When cubic TiPdPtGa in F-43m, No. 216 (lattice parameters set to TiPdNiGa values) is calculated with r2SCAN, the N(E) within ~0.2 eV of E_F is 0.677 states/eV per atom and the Fermi velocity averaged over the Fermi surface is 3.465 10⁵ m/s. We ran r2SCAN on hexagonal Y3AgAl3Si2 in P-62m, No. 189 (remark: doubtful) and found that its N(E) within ~0.2 eV of E_F is 0.468 states/eV per atom. We ran r2SCAN+SOC on tetragonal CdCo2P2 in I4/mmm, No. 139 (ε_biax = -0.75% in the (100) plane) and found that its N(E) within ~0.2 eV of E_F is 0.598 states/eV per atom, its E(ε) − E(0) is 1.307 meV/atom and its average in-plane stress (tensile positive) is -2.038 GPa. When hexagonal ZrZnSn in P6_3/mmc, No. 194 is calculated with AM05, the N(E) within ~0.2 eV of E_F is 0.797 states/eV per atom. We ran vdW-DF-cx on Hf4ZnCu in P4/mmm and found that its N(E) within ~0.2 eV of E_F is 0.734 states/eV per atom. When rhombohedral CdZr2N in R-3m, No. 166 is calculated with LDA, the N(E) within ~0.2 eV of E_F is 0.541 states/eV per atom and the Fermi velocity averaged over the Fermi surface is 3.884 10⁵ m/s. When orthorhombic TiMoGe4 in Cmmm, No. 65 is calculated with LAK, the N(E) within ~0.2 eV of E_F is 0.393 states/eV per atom. When trigonal Ge3C in P-3m1, No. 164 is calculated with r2SCAN, the N(E) within ~0.2 eV of E_F is 0.092 states/eV per atom. We ran PBEsol on orthorhombic AsTe3 in Pmmm, No. 47 (lattice parameters set to SbTe3 values) (remark: doubtful) and found that its N(E) within ~0.2 eV of E_F is 0.569 states/eV per atom and its Fermi velocity averaged over the Fermi surface is 12.02 10⁵ m/s. We ran WC on A15 Nb3Si in Pm-3n (+0.5% uniaxial strain along [110]) and found that its N(E) within ~0.2 eV of E_F is 1.366 states/eV per atom. When cubic Ta2CrCo in Fm-3m, No. 225 is calculated with r2SCAN+SOC, the N(E) within ~0.2 eV of E_F is 0.521 states/eV per atom, the largest single-site spin moment (m_max) is 1.403 Bohr magnetons and the largest magnitude of the atomic orbital moment μ_L is 0.084 Bohr magnetons. When Ta3Al5 in Fmm2 is calculated with r2SCAN, the N(E) within ~0.2 eV of E_F is 0.562 states/eV per atom. When orthorhombic Ti2TaW3 in Cmmm, No. 65 is calculated with AM05, the N(E) within ~0.2 eV of E_F is 1.282 states/eV per atom. When rhombohedral Pb2Si3 in R-3m, No. 166 (lattice parameters set to Sn2Si3 values) is calculated with HSE06, the N(E) within ~0.2 eV of E_F is 0.023 states/eV per atom. When hexagonal MgGeN2 in P6_3/mmc, No. 194 (lattice parameters set to FeGeN2 values) is calculated with HSE06, the N(E) within ~0.2 eV of E_F is 0.232 states/eV per atom. When hexagonal Mg4IrPdGe2 in P-6m2, No. 187 is calculated with LDA, the N(E) within ~0.2 eV of E_F is 0.171 states/eV per atom. When monoclinic CaMgLaWO6 in Cm, No. 8 is calculated with r2SCAN+D3(BJ), the N(E) within ~0.2 eV of E_F is 0.393 states/eV per atom. When orthorhombic ZrPtAg2 in Cmcm, No. 63 is calculated with LDA, the N(E) within ~0.2 eV of E_F is 0.551 states/eV per atom. When cubic CaZnSn in F-43m, No. 216 is calculated with PBEsol, the N(E) within ~0.2 eV of E_F is 0.137 states/eV per atom, the G_VRH is 33.69 GPa, the E_VRH is 82.59 GPa, the elastic stiffness coefficient c11 is 99.78 GPa, the elastic stiffness coefficient c12 is 25.37 GPa and the elastic stiffness coefficient c44 is 31.53 GPa. We ran r2SCAN on tetragonal Mo2CuAl5 in P4/mmm, No. 123 and found that its N(E) within ~0.2 eV of E_F is 0.100 states/eV per atom. When tetragonal HfRu2B2 in I4/mmm, No. 139 (pressurized to 12 GPa) is calculated with r2SCAN-L, the N(E) within ~0.2 eV of E_F is 0.594 states/eV per atom. We ran PBEsol on trigonal VWSi2C4 in P3m1, No. 156 (lattice parameters set to NbWSi2C4 values) and found that its N(E) within ~0.2 eV of E_F is 0.333 states/eV per atom. When orthorhombic La2InSi in Amm2, No. 38 is calculated with r2SCAN, the N(E) within ~0.2 eV of E_F is 0.939 states/eV per atom, the Fermi velocity averaged over the Fermi surface is 2.390 10⁵ m/s, the direction-averaged ω_p is 2.639 eV and the ⟨ρλ⟩ (orientational average) is 20.84 10⁻¹⁶ Ω m². When orthorhombic NbPt2 in Immm, No. 71 (uniaxial [010] strain of +3%) is calculated with rMS-RPBEl, the N(E) within ~0.2 eV of E_F is 0.510 states/eV per atom, the Fermi velocity averaged over the Fermi surface is 6.539 10⁵ m/s, the E(ε) − E(0) is 10.20 meV/atom and the σ_uniaxial (tensile > 0) is 7.197 GPa. When V3Ni2 in I4/mmm (+1% uniaxial strain along [001]) is calculated with PBEsol, the N(E) within ~0.2 eV of E_F is 0.901 states/eV per atom, the E(ε) − E(0) is 1.108 meV/atom and the σ_uniaxial (tensile > 0) is 3.096 GPa. When tetragonal V2MoRh in P4/mmm, No. 123 is calculated with HSE12s, the N(E) within ~0.2 eV of E_F is 0.687 states/eV per atom and the Fermi velocity averaged over the Fermi surface is 3.791 10⁵ m/s. We ran LDA on hexagonal Sc3Os3Ge2Si in P-62m, No. 189 and found that its N(E) within ~0.2 eV of E_F is 0.257 states/eV per atom. When TaMo7 in Im-3m is calculated with WC, the N(E) within ~0.2 eV of E_F is 0.604 states/eV per atom. We ran M11-L on cubic Ra2ZnSeO6 in Fm-3m, No. 225 (lattice parameters set to Ra2ZnTeO6 values) and found that its N(E) within ~0.2 eV of E_F is 0.359 states/eV per atom. When ZrInSb2 in Amm2 is calculated with SCAN, the N(E) within ~0.2 eV of E_F is 0.302 states/eV per atom and the Fermi velocity averaged over the Fermi surface is 7.276 10⁵ m/s. We ran WC on CsCl-type InLa in Pm-3m, No. 221 and found that its N(E) within ~0.2 eV of E_F is 0.602 states/eV per atom and its Fermi velocity averaged over the Fermi surface is 3.295 10⁵ m/s. When trigonal NaCsTa2S4 in P-3m1, No. 164 is calculated with LDA, the N(E) within ~0.2 eV of E_F is 0.118 states/eV per atom.